DFT results

crystal & space group & method & remark & energy relative to the composition-weighted average of Pb$_2$CGe and Sn$_2$CGe in their R3m forms [meV per atom] \\
\hline
Sn3PbC2Ge2 & R3m & PBEsol & doubtful: the cell and its end members may not have kept one structure & -52.37 \\